First-principles data

DFT-PBEsol predicts that the (11-20) surface of AgCd in P-6m2 (7.5 Å film) has a work function φ of 4.2 eV.